{"compound": "C-type yttria", "system": "Co_i defect, with the pure elements as reservoirs", "method": "HSE06", "remark": "a lower state may be missing; a hybrid suits this metal reservoir poorly; not checked against measurements", "formation energy at the VBM for charge state 0 [eV]": 3.67, "formation energy at the VBM for charge state -1 [eV]": 8.75, "formation energy at the VBM for charge state -2 [eV]": 14.26}
{"compound": "HZO", "space_group": "P2_1", "system": "Ca_Zr defect, an ordered alloy, in the growth that favours it most, with chemical potentials relative to the elements of -5.74 eV for Ca and -9.04 eV for Zr", "method": "r²SCAN with HSE06 band edges", "remark": "not checked against measurements", "formation energy at the VBM for charge state 0 [eV]": 3.55, "formation energy at the VBM for charge state -2 [eV]": 5.43, "formation energy for EF in the middle of the band gap [eV]": -0.28}
{"compound": "InAlP2", "space_group": "P-4m2", "system": "Li_Al defect, in the growth that favours it most, with chemical potentials relative to the elements of -1.19 eV for Li and -1.38 eV for Al", "method": "r²SCAN with HSE06 band edges", "remark": "not checked against measurements", "formation energy at the VBM for charge state -2 [eV]": 3.55, "formation energy for EF in the middle of the band gap [eV]": 1.29}
{"compound": "MgZn3Se4", "space_group": "P-43m", "system": "Ca on Mg's site, an ordered alloy, in the growth that favours it most, with chemical potentials relative to the elements of -2.92 eV for Ca and -1.24 eV for Mg", "method": "r²SCAN with HSE06 band edges", "remark": "the defect may not keep this charge in a larger cell; not checked against measurements", "formation energy at the VBM for charge state +1 [eV]": 1.62}